0.781 at.% Sn-substituted Ge (Fd-3m, impurity density 3.4×10²⁰ cm⁻³), regularly spaced neutral dopants, constrained to the pristine r2SCAN cell, no SO coupling, CBM assigned to the L point
functional: r²SCAN
remark: not checked against measurements
dopant-induced shift of the lowest CBM sublevel: -0.001 eV
Bloch spectral weight of the lowest-lying level of the split CB edge: 75 %
doping-induced shift of the second-lowest level of the split conduction band edge: 0.051 eV
CB-edge spectral weight in the 2nd-lowest split level: 21 %

loss of one H atom from adsorbed SiHF₂ to the surface, forming SiF₂* and H*, on Si-terminated CoSi₂(111)
functional: optB88-vdW//rev-vdW-DF2
remark: the same calculation in rev-vdW-DF2 missed its lab check
energy barrier for the surface reaction from the adsorbed initial state: 0.38 eV

bare NiAl(110), surface Al atom (bonded to 6 Ni and 2 Al, and to F of the adsorbate; 0.2 Å above the adsorbate-free surface's top heavy atom; one of 2 alike) beside intact adsorbed TiF4, coverage 1.08 per nm²
functional: PBEsol ΔSCF on r2SCAN+rVV10 geometries
remark: its lab check passed, but had no case like this
Al 2p3/2 core-level shift with respect to the substrate line: 0.54 eV

α-Al₂O₃, F interstitial
functional: r2SCAN with HSE06 band edges
remark: a lower state may be missing
ZPL energy for electron capture by the 0 charge state: 5.91 eV
structural relaxation energy after a defect of charge 0 captures an electron: 2.77 eV
⟨ħω⟩ (e⁻ capture, initial q = 0): 75 meV
lower-bound Huang-Rhys factor for capture of an electron by the defect with charge 0: 37.1
classical electron capture barrier ΔEb (initial charge 0): 0.89 eV
FWHM at 300 K of the luminescence from electron capture by a centre of charge 0: 1.13 eV

C (Fd-3m), interstitial Ru
functional: r2SCAN with HSE06 band edges
remark: a lower state may be missing; not converged with the cell's size; less sure for a partly filled d or f shell; an unsure finite-size correction; the host's gap may be too narrow
(1+/2+) defect level above the top of the valence band: 1.25 eV
(1+/2+) defect level below the bottom of the conduction band: 4.05 eV

HfSiO4 (I41/amd), vacancy of O next to a vacancy of Si, charge -1, spin 1/2, about C1 symmetry, nucleus: Hf with 8 O at 2.05 to 2.27 Å, 2.05 Å from the atom with the most spin
functional: HSE
remark: this charge is never the stable one; the isotropic part lacks core polarization
¹⁷⁷Hf A-tensor eigenvalue of smallest magnitude: -3.58 MHz
¹⁷⁷Hf principal hyperfine coupling constant (middle by magnitude): -11.5 MHz
hafnium-177 hyperfine interaction tensor eigenvalue farthest from zero: -11.8 MHz

the reaction Ru(Me-amd)2* + H* → Ru(Me-amd)* + HMe-amd* on Ru(10-15), HMe-amd: N,N'-dimethylacetamidine, Me-amd: N,N'-dimethylacetamidinate
functional: harmonic transition-state theory on r2SCAN+rVV10//rev-vdW-DF2
remark: the same calculation in rev-vdW-DF2 missed its lab check on barriers; the barrier may be far too high, as the path may not begin at the reactant's lowest pose
log10 of the forward rate constant in s⁻¹ at 200 °C, per site at unit coverages: -2.8
log10 of the forward rate constant in s⁻¹ at 300 °C, per site at unit coverages: 0.1
log10 of the forward rate constant in s⁻¹ at 400 °C, per site at unit coverages: 2.1

the gas-phase dissociative electron attachment e⁻ + ZnMe(OSiH3) → ZnMe + SiH3O⁻
functional: r2SCAN-D4//ωB97X-D3(BJ)
remark: not checked against measurements
0 K thermochemical limit for the reaction: 1.41 eV

amorphous In-Zn-O with In:Zn = 1:5, O atom (bonded to 1 In and 3 Zn; 3.00 Å from the defect) at an O vacancy holding one H (charge +1; as H on metal; the missing O was bonded to 3 In; nearest metals In at 2.1 Å, In at 2.2 Å, In at 2.9 Å, In at 3.5 Å and Zn at 3.6 Å)
functional: r²SCAN
remark: not checked against measurements; a learned potential made the glass; without the cell's charged background, about 0.2 eV higher per unit of positive charge; with the core hole its sign may differ
initial-state O 1s core-level binding energy shift relative to the O average in the defect-free film: 0.24 eV
initial-state chemical shift of the O 1s XPS binding energy from the same atom's defect-free value: -0.21 eV

gas-phase dissociation Hf(NMe2)2⁺ → Hf(NMe2)⁺ + NMe2
functional: ωB97M-V//ωB97X-D3(BJ)
remark: not checked against measurements
0 K dissociation energy: 3.91 eV

Ga (Cmcm), r2SCAN structure, axes a < c < b
functional: HSE
remark: the lattice has imaginary phonons at 295 K in one or more functionals
vF (Fermi-surface average): 17.9 ×10⁵ m/s

surface step SiHI(ads) → SiI(ads) + H(ads) on CsCl-structured RuSi(110) with mixed Ru/Si termination
functional: RPBE//rev-vdW-DF2
energy barrier for the surface reaction from the adsorbed initial state: 0.32 eV

ordered PbZr₀.₅Ti₀.₅O₃ (No. 160), O-site C, at the 9b position, nearest neighbors 1 Zr, 1 Ti and 1 Pb, mean distance 2.19 Å
functional: r²SCAN
carbon Bader net charge at a total defect charge of +6: 2.29 e
carbon Bader net charge at a total defect charge of -2: -1.66 e

bare RuAl(110), surface Ru atom (bonded to H, 6 Al and 4 Ru; level with the adsorbate-free surface's top heavy atom; one of 2 alike) beside reacted HF (split into F (on Al and Ru) and H (on Ru)), coverage 1.00 per nm²
functional: r2SCAN ΔSCF on r2SCAN+rVV10 geometries
remark: its lab check passed, but had no case like this; its calibration, in a metal, may not carry over; other products may be lower
Ru 3d5/2 XPS peak position on a Fermi-referenced binding-energy scale calibrated with one measured line: 278.62 eV

amorphous InGaZnO₄ with 6.9 OH groups/nm², N atom (in C6H17N2OZr; bonded to 2 C and Zr, and to Ga of the surface) of the adsorbed product of the step O-Zr(NEtMe)3* + H2O → O-Zr(NEtMe)2(OH)* + HNEtMe (earlier: Zr(NEtMe)4 binds at O-H and loses NEtMe as HNEtMe), adsorbed at a surface density of 0.86 × 10¹⁴ per cm²
functional: r2SCAN+rVV10
remark: one small patch, and a learned potential made the glass; the surface is metastable, as it has a lower form; the product may have lower forms
d_min(N–C): 1.48 Å
length of the longest nitrogen–carbon bond: 1.49 Å
bond length d(N-Zr): 2.39 Å
interatomic distance of the N-Ga bond (adsorbate to substrate): 1.95 Å
vertical distance above the highest heavy atom of the adsorbate-free surface: 0.3 Å

HfN (No. 225), Hf-site Si, chemical potentials bounded by the elemental phases or spontaneous vacancy formation, competing compounds not considered
functional: r²SCAN
remark: not checked against measurements
E_sol(Si), Hf-rich, μ_Si = E_bulk(Si): 4.62 eV
E_sol(Si), N-rich, μ_Si = E_bulk(Si): 3.73 eV

free-standing HfO₂ slab (parent phase: antipolar orthorhombic Pbca, orientation: (010), cation layers: 6), indexing cell: 10.0 × 5.2 × 5.0 Å, adsorbates: none
functional: r2SCAN+rVV10
remark: not checked against measurements; the k-mesh can miss a band edge
mean IE of the two faces: 8.32 eV
electron affinity averaged over both surfaces: 4.33 eV
computed band gap (counting any surface states): 3.99 eV

α-quartz SiO2 (P3221), interstitial O, net spin 1 μB at charge +1 and 0 μB at charge 0, in a metastable form at charge +1
functional: r²SCAN
remark: such energies were too low in their lab check
vertical optical emission energy, conduction band to defect, charge +1 before capture: 4.58 eV
vertical hole photoionization energy of the defect in charge state +1: 2.03 eV

amorphous In-Zn-O with In:Zn = 1:1, O atom (bonded to 1 In and 3 Zn; to 2 In and 2 Zn without the defect; 3.82 Å from the defect) at interstitial H (charge -1; as a hydroxyl; nearest metals Zn at 2.5 Å, Zn at 2.6 Å, Zn at 2.7 Å, In at 2.8 Å and Zn at 3.0 Å)
functional: r²SCAN
remark: not checked against measurements; a learned potential made the glass; it may ionize in a larger cell; metals trap two of the electrons, and in HSE06 such forms are almost never as stable as charge +1; includes a lasting rearrangement of the glass; without the cell's charged background, about 0.2 eV higher per unit of positive charge; with the core hole its sign may differ
initial-state O 1s core-level binding energy shift relative to the O average in the defect-free film: -0.42 eV
initial-state chemical shift of the O 1s XPS binding energy from the same atom's defect-free value: -0.55 eV

isolated neutral Sc–Pt diatomic system, head-on impact, CM-frame energies, lowest electronic state obtained
functional: scalar-relativistic LDA
remark: not checked against measurements; lacks spin-orbit coupling, which matters here
minimum approach distance at an energy of 1 eV: 1.577 Å
minimum approach distance at an energy of 3 eV: 1.538 Å
minimum approach distance at an energy of 10 eV: 1.439 Å
minimum approach distance at an energy of 30 eV: 1.285 Å
minimum approach distance at an energy of 100 eV: 1.064 Å

the gas-phase dissociation W(CO)3(N2)⁻ → W(CO)2(N2)⁻ + CO
functional: ωB97M-V//ωB97X-D3(BJ)
remark: not checked against measurements
0 K dissociation energy: 2.50 eV

amorphous In2O3, O atom (bonded to 4 In; 3.31 Å from the defect) at interstitial H (charge +1; as a hydroxyl; nearest metals In at 2.5 Å, In at 2.5 Å, In at 2.6 Å, In at 2.7 Å and In at 2.8 Å)
functional: HSE06 on r2SCAN geometries
remark: such values missed their lab check; a learned potential made the glass
¹⁷O C_Q: -1.77 MHz

bare (100) face of TiN, reaction HfCpCl3 → Hf(C5H5)Cl2* + Cl* (HfCpCl3 = trichloro(cyclopentadienyl)hafnium), 1.16 nm² slab cell, gas phase at 10 Pa
functional: transition-state theory on rev-vdW-DF2//r2SCAN+rVV10
remark: this method missed its lab check on sticking probabilities
Arrhenius Ea of the reaction from the adsorbed state at 250 °C: 0.49 eV
log10 of the rate constant from the adsorbed state in s⁻¹ at 250 °C: 8.2
lg(k_rev/s⁻¹), T = 250 °C: 8.8
log10 of the forward rate per site in s⁻¹ at 250 °C, ignoring the reverse reaction: 4.1

W adatom on freestanding monolayer 2H-WS₂ under 2% biaxial tensile strain
functional: rev-vdW-DF2
favoured charge state q for EF in the middle of the gap: 0.00 e

AlN(0001) slab in which three of every four top aluminum atoms carry NH₂ and the fourth carries NH₃, reaction N-H* + MoOCl4 → N-MoOCl3* + HCl, supercell area of 1.00 nm²
functional: r2SCAN+rVV10
remark: not checked against measurements; other bonds change too; the polar slab has an unscreened field
overall reaction energy, separated reactants to separated products: -0.68 eV

H interstitial in amorphous In-Ga-Zn-O (In:Ga:Zn = 1:4:1), 174-atom supercell, sample 3
functional: DD-PBE0
remark: a learned potential made the glass; the activation energy is too high, to judge by measurements
long-range diffusion barrier relative to the most stable site, q = +1: 1.37 eV

zinc blende Ga0.75Sc0.25N with B on 16.7% of the cation sites, stress-free, one quasi-random Ga28Sc12B8N48 cell
functional: GGA-PBEsol
remark: not checked against measurements
lattice parameter a: 4.469 Å

W (No. 229), Y substituting for W at the unstable stacking fault for 1/2[11̄1] slip on (110)
functional: r²SCAN
remark: not checked against measurements
ΔE_seg (site adjacent to the fault plane, nearest position, negative = segregation favored): -0.881 eV
change in fault energy per 1% of sites, estimated for a dilute random solid solution: -34.6 mJ/m²

gaseous MgCpH⁺, doublet, cation of: (cyclopentadienyl)hydridomagnesium
functional: ωB97X-D3(BJ)
Hirshfeld atomic charge of Mg: 0.64 e
Hirshfeld charge on the Cp ligand: 0.54 e
Hirshfeld net atomic charge of the lone H substituent at the central Mg: -0.19 e
Hirshfeld atomic spin population of magnesium: 0.06
Cp spin population (Hirshfeld): 0.94
spin population (Hirshfeld) of the terminal hydrogen attached to the central magnesium: 0.00

θ-TaN (P-6m2), Zn on Ta's site
functional: GGA-PBEsol
remark: not checked against measurements
minimum principal component of the elastic dipole tensor (positive = expansive): -6.2 eV
P2, elastic dipole tensor eigenvalue with P1 ≤ P2 ≤ P3 (positive for expansion): 1.2 eV
largest principal value of the elastic dipole tensor (positive for lattice expansion): 1.2 eV

amorphous mixed oxide of indium, gallium and zinc in the atomic proportions 2:3:1, O atom (bonded to 1 In, 2 Ga and 1 Zn at 1.83 to 2.37 Å), sample 1, generated by quenching, no defect introduced
functional: HSE06 on r2SCAN geometries
remark: such values missed their lab check; a learned potential made the glass
¹⁷O C_Q: 4.36 MHz

gas-phase reaction FeCpEt(CO)2 → FeEt(CO)2 + Cp
functional: r2SCAN-D4//PBE0-D3(BJ)
remark: not checked against measurements
reaction enthalpy for bond cleavage at 298 K: 314.3 kJ/mol